Calculated properties

r2SCAN-D4//ωB97X-D3(BJ) run on gas-phase dissociation dmbd → CH3C(CH2)C(CH2)2 + H, parent molecule: 2,3-dimethyl-1,3-butadiene (remark: not checked against measurements) finished: D_0 = 3.60 eV
r2SCAN-D4//ωB97X-D3(BJ) run on the gas-phase dissociation Pd(PF3) → Pd + PF3 (remark: not checked against measurements) finished: D_0 = 2.44 eV